First-principles data

KRuF6 in R-3m | DFT-r2SCAN | quadrupole coupling size (Ru) 7.50 MHz | highest NQR line (Ru) 2.25 MHz | field gradient Vzz (F) 13.7 ×10²¹ V/m² | field gradient's asymmetry (F) 0.10
Rb2BiF5 in Pnma | DFT-r2SCAN | quadrupole coupling size (Bi) 173 MHz | highest NQR line (Bi) 28.4 MHz
Rb2IrCl4F2 in C2/m | r2SCAN+rVV10 | quadrupole coupling size (Cl) 40.6 MHz | highest NQR line (Cl) 20.4 MHz | field gradient Vzz (F) 16.4 ×10²¹ V/m² | field gradient's asymmetry (F) 0.42
Sr3ZnRu2O9 in P-3m1 | DFT-r2SCAN | quadrupole coupling size (Ru) 4.93 MHz | highest NQR line (Ru) 1.48 MHz